Computed values

Formula  Functional  Remark  Unrelaxed work of separation W_sep [J/m^2]  Sheet-to-surface distance [Å]  Contact work function [eV]  Change in vacuum level upon adsorption of the 2D material [eV]
monolayer MoSSe (S side down)/titanium nitride (100) interface  r2SCAN+rVV10  -  0.789  2.89  2.87  0.975
monolayer tungsten diselenide/bismuth (0001) interface  r2SCAN+rVV10  -  0.274  3.45  4.01  -0.0790
monolayer ZrS3 on Cu(111)  r2SCAN+rVV10  the sheet didn't stay whole  1.93  2.19  4.89  -0.0261
monolayer germanium monosulfide/molybdenum disilicide (110) interface  r2SCAN+rVV10  the sheet didn't stay whole  1.40  2.49  4.15  0.101